Simulation summary

Within hybrid DFT (HSE06), NpAl3 (Pm-3m) (+4.5% uniaxial strain along [110], other dimensions held) (remark: not the ground state) is found to have a net magnetic moment of 1.01 μB per atom.